Calculated properties

We ran GGA-PBEsol on orthorhombic Ga₃AlP₃N [Pmm2] and found that its volume is 17.4 A^3/atom.
We ran SevenNet-l3i5 (machine-learned potential) on Ba2CoIr3Cu2 [Pm] and found that its polycrystalline shear wave velocity is 1.754 km/s and its Debye characteristic temperature from elastic data is 209.9 K.
We ran r²SCAN on tetragonal ZrPdIn₂ intermetallic [P4/mmm] and found that its formation energy from the elements is -0.53 eV/atom.
We ran r²SCAN on La4Cu2LiZnSi4 [Imm2] and found that its average distance between Li and its 3 nearest neighbours is 2.505 Å.
When tetragonal Y₂RuZn₂ intermetallic [I4/mmm] is calculated with GGA-PBEsol (remark: doubtful), the electronic density of states near the Fermi level (within about 0.2 eV) is 0.388 states/eV per atom.
We ran PBEsol+D3(BJ) on GaCl2Br [C2/m] and found that its calculated minimum direct band gap is 3.505 eV.
We ran PET-OMat-S (machine-learned potential) on hexagonal CaBi intermetallic [P6₃/mmc] (-0.8% biaxial strain in the (0001) plane) and found that its volume is 34.9 A^3/atom.
We ran GGA-PBEsol on tetragonal manganese beryllium zinc oxide MnBeZn₂O₄ [I4̄2m] (-2.4% uniaxial strain along [110], other dimensions held) and found that its magnetization M is 0.62 μB per atom.
We ran r²SCAN on monoclinic potassium magnesium zinc selenide K₂MgZn₂Se₄ [C2/m] and found that its average distance between K and its 14 nearest neighbours is 3.650 Å.
When tetragonal magnesium copper phosphide MgCu₄P₂ [P4₂/mnm] (-2.4% biaxial strain in the (001) plane, other dimensions held) is calculated with r²SCAN, the mean distance to the closest neighbouring atom is 2.315 Å, the minimum distance from Mg to its nearest neighbors is 2.690 Å and the d_max from Mg to its first coordination shell is 3.140 Å.
When tetragonal lanthanum nickel nitride LaNiN [P4₂/mmc] is calculated with BEEF-vdW, the electronic density of states near the Fermi level (within about 0.2 eV) is 0.456 states/eV per atom.
We ran GGA-PBEsol on rhombohedral CdIn₂SiO₆ [R3] and found that its bulk modulus is 167 GPa.
We ran HSE12s on orthorhombic calcium lanthanum ruthenium phosphide CaLaRu₄P₄ [Cmmm] and found that its longitudinal wave velocity of the polycrystalline aggregate is 5.048 km/s, its polycrystalline shear wave velocity is 3.139 km/s and its Debye characteristic temperature from elastic data is 403.2 K.
When orthorhombic strontium lutetium cobalt germanide SrLuCo₄Ge₄ [Cmmm] is calculated with optPBE-vdW, the formation energy from the elements is -0.46 eV/atom.
We ran optB88-vdW on scheelite-type barium tungsten oxide and found that its calculated minimum direct band gap is 4.540 eV.
We ran CAM-B3LYP+SOC on rhombohedral lead mercury zinc telluride PbHg₂ZnTe₄ [R3m] and found that its calculated energy gap is 2.70 eV.
We ran HSE06 on hexagonal Mo₂BP [P6₃/mmc] and found that its elastic tensor component C33 is 419.2 GPa, its elastic tensor component C44 is 222.6 GPa, its Hill-averaged Poisson ratio is 0.270, its longitudinal wave velocity of the polycrystalline aggregate is 7.686 km/s, its polycrystalline shear wave velocity is 4.313 km/s and its Debye characteristic temperature from elastic data is 614.5 K.
When tetragonal ordered ScTa₀.₅Nb₀.₅Ge [P4̄m2] is calculated with GGA-PBEsol, the electronic density of states near the Fermi level (within about 0.2 eV) is 0.952 states/eV per atom, the unscreened plasma energy averaged over polarisation directions is 3.282 eV, the in-plane Drude plasma frequency is 3.238 eV, the intraband plasma energy for polarisation parallel to the c axis is 3.369 eV, the orientationally averaged ρλ figure of merit is 12.17 10⁻¹⁶ Ω m² and the (ρλ)_ab is 12.74 10⁻¹⁶ Ω m².
We ran r²SCAN on CrNi4 [I4/m] (on the lattice of WNi4) (remark: without LO-TO splitting) and found that its ω_max(Γ) is 244 cm-1.
We ran HSE06 on orthorhombic hafnium zirconium molybdenum nitride HfZr₂MoN₄ [Pmmm] and found that its electronic density of states near the Fermi level (within about 0.2 eV) is 0.242 states/eV per atom.
When ScAuSe2 [P-3m1] is calculated with vdW-DF3-opt2, the volume is 21.3 A^3/atom.
We ran r²SCAN on HfMnCu3Zn [R3m] (remark: not the ground state) and found that its density is 9.654 g/cm³, its mean distance to the closest neighbouring atom is 2.592 Å, its cell parameter a is 4.912 Å, its c lattice constant is 12.09 Å, its average distance between Cu and its 6 nearest neighbours is 2.459 Å and its average distance between Mn and its 6 nearest neighbours is 2.463 Å.
We ran LAK on orthorhombic Ta₅W intermetallic [Cmmm] and found that its calculated energy gap is 0.00 eV.
When rhombohedral LaCu intermetallic [R3̄m] (on the lattice of SrCu) is calculated with GGA-PBEsol, the electronic density of states near the Fermi level (within about 0.2 eV) is 1.023 states/eV per atom, the intraband plasma energy for polarisation parallel to the c axis is 2.036 eV, the orientationally averaged ρλ figure of merit is 23.28 10⁻¹⁶ Ω m², the (ρλ)_ab is 20.19 10⁻¹⁶ Ω m² and the ρλ product along [001] is 33.53 10⁻¹⁶ Ω m².